LAK + Landauer transport gives Si impurity at the Σ27 (115)/[1-10] symmetric tilt grain boundary in fcc Cu (substituting for Cu, 1.0 solute atoms per nm²) (remark: the same calculation in r2SCAN missed its lab check on pure metals' clean boundaries; may depend on the cell's size; may not be converged; the boundary changed form in its last relaxation) a solute-induced increase in specific grain boundary resistance of 0.047 fΩ m², a resistance-area product of 0.171 fΩ m², a R̄ of 16.2 % and a specific Landauer conductance (per unit area) of 0.9443 ×10¹⁵ S/m².